Simulation summary

RuF5/H2 thermal ALD process for Ru on Ru(0001), doses: 10 Pa for 2 s then 100 Pa for 10 s, with 5 s purges by a mean-field microkinetic model on r2SCAN+rVV10//rev-vdW-DF2 (worse than guessing on published processes) (remark: this model missed its lab check; no growth of Ru; that may be false, as this functional puts deposition too far uphill; a gap in growth may be false, as a full layer can jam in the model) → net per-cycle Ru growth at 300 °C 0.039 atoms/nm²